Within r2SCAN, PuO in R-3m (ε_[1-100] = +0.8%, uniaxial) is found to have a magnetic moment per atom of 0.00 μ_B/atom. Within BEEF-vdW, Co3Pt in I4/mmm (-3% uniaxial strain along [001]) is found to have a magnetic moment per atom of 1.38 μ_B/atom. MnAl in P4/mmm was studied in PBEsol+SOC, where its magnetic moment per atom equals 1.13 μ_B/atom. Co2Cu5Ni5 in C2/m (lattice fixed to that of Co2Pt5Ni5) was studied in PBEsol, where its magnetic moment per atom equals 0.49 μ_B/atom.